1. monoclinic Pd2Sb (space group No. 11), NSP calculation: r²SCAN incompressibility 129 GPa
2. Nb2Pd2In (space group P4/mbm): r²SCAN incompressibility 170 GPa
3. Gd2Ni3B6 (space group Cmmm): r²SCAN incompressibility 192 GPa
4. FeTiSbO6 (space group P42nm): r²SCAN+U incompressibility 215 GPa